Simulation summary

Within r2SCAN + SOC, CsRbAsH (No. 8) is found to have an energy separation of the spin-split valence bands of 0.00 meV, a k-linear spin-splitting coefficient of the valence band of 0.11 eV Å, a conduction-band spin splitting of 0.00 meV and a CB spin-splitting coefficient α of 0.08 eV Å.
CsAlTe3 (P21/c) was studied in r2SCAN + SOC, where its energy separation of the spin-split valence bands equals 0.00 meV, its k-linear spin-splitting coefficient of the valence band equals 0.00 eV Å, its conduction-band spin splitting equals 0.00 meV and its CB spin-splitting coefficient α equals 0.00 eV Å.
Within r2SCAN + SOC, CsBrF2 (Pnma) is found to have an energy separation of the spin-split valence bands of 0.00 meV, a k-linear spin-splitting coefficient of the valence band of 0.00 eV Å, a conduction-band spin splitting of 0.00 meV and a CB spin-splitting coefficient α of 0.00 eV Å.
AgBiSnSe3 (P21/m) was studied in r2SCAN + SOC, where its energy separation of the spin-split valence bands equals 0.00 meV, its k-linear spin-splitting coefficient of the valence band equals 0.00 eV Å, its conduction-band spin splitting equals 0.00 meV and its CB spin-splitting coefficient α equals 0.00 eV Å.
KGaAs2O7 (No. 2) was studied in r2SCAN + SOC, where its energy separation of the spin-split valence bands equals 0.00 meV, its k-linear spin-splitting coefficient of the valence band equals 0.00 eV Å, its conduction-band spin splitting equals 0.00 meV and its CB spin-splitting coefficient α equals 0.00 eV Å.
BaLuF5 (No. 15) was studied in r2SCAN + SOC, where its energy separation of the spin-split valence bands equals 0.00 meV, its k-linear spin-splitting coefficient of the valence band equals 0.00 eV Å, its conduction-band spin splitting equals 0.00 meV and its CB spin-splitting coefficient α equals 0.00 eV Å.
Within r2SCAN + SOC, C18H6Ca3O12 (R-3) is found to have an energy separation of the spin-split valence bands of 0.00 meV, a k-linear spin-splitting coefficient of the valence band of 0.00 eV Å, a conduction-band spin splitting of 0.00 meV and a CB spin-splitting coefficient α of 0.00 eV Å.
CsC2O2 (No. 12) was studied in r2SCAN + SOC, where its energy separation of the spin-split valence bands equals 0.00 meV, its k-linear spin-splitting coefficient of the valence band equals 0.00 eV Å, its conduction-band spin splitting equals 0.00 meV and its CB spin-splitting coefficient α equals 0.00 eV Å.